Computed values

- YTaMo3W (space group R3m): DFT-r2SCAN (remark: doubtful: it includes the strain energy of another functional's geometry) energy of mixing from YTaW4 and YTaMo4 in the F-43m structure 3.375 meV/atom